Simulation summary

Crystal & System & Method & Remark & Result \\
\hline
aqueous cleavage of the Si-O bond of Si(OH)-O at a corner of the prism Si6O9, on the edge between its two triangles, whose other corners bear H (a cluster model of SiO2) by OH⁻ & 3 further explicit waters, etchant at 1 mol/L, associative path & ωB97M-V/C-PCM//B3LYP-D4 & this method missed its lab check & maximum Gibbs energy rise from the reactants or any minimum to a later transition state at 25 °C 63.7 kJ mol⁻¹; common logarithm of the transition-state theory (TST) rate per bond per second in 1 molar etchant at 25 °C 1.6 \\
Zn–O cleavage by HCl(aq) in Zn(OH)(H2O)2–OZn(OH)(H2O)2 (In, Ga, Zn or Sn oxide model cluster, e.g. for IGZO or ITO) & 3 further explicit waters, etchant at 1 mol/L, its parts already together, an alternative to the lowest path found, a path on which the metal first binds the new group & PBE0-D3(BJ)/SMD//B3LYP-D4 & this method missed its lab check; rough, as a constrained structure stands in for a saddle; the metal has fewer neighbors than in many solids, so may react far more easily than its film; the metal may hold too few waters; ωB97M-V's barriers on metals are below measured ones; forms with a further bridge, which can be much lower, were left out & maximum Gibbs energy rise from the reactants or any minimum to a later transition state at 25 °C 50.3 kJ mol⁻¹ \\
aqueous cleavage of the Si-O bond of Si(OH)2(O⁻)-OSiH3 (a cluster model of SiO2 in an alkali) by water (helped by H3PO4) & 3 further explicit waters, etchant at 1 mol/L, associative path & ωB97M-V/SMD//B3LYP-D4 & this method missed its lab check & maximum Gibbs energy rise from the reactants or any minimum to a later transition state at 25 °C 56.6 kJ mol⁻¹; common logarithm of the transition-state theory (TST) rate per bond per second in 1 molar etchant at 25 °C 2.9 \\
aqueous GeF3-SiH3 + HF2⁻ reaction (Ge–Si cleavage, SiGe cluster model) & 3 further explicit waters, etchant at 1 mol/L, associative path & ωB97M-V/SMD//B3LYP-D4 & this method missed its lab check; ωB97M-V's barriers for Ge and SiGe are far above those from measured etch rates & maximum Gibbs energy rise from the reactants or any minimum to a later transition state at 25 °C 142.7 kJ mol⁻¹; common logarithm of the transition-state theory (TST) rate per bond per second in 1 molar etchant at 25 °C -12.2; log_10 of the per-bond second-order Eyring rate constant (M⁻¹ s⁻¹) at 25 °C in the dilute limit -10.5 \\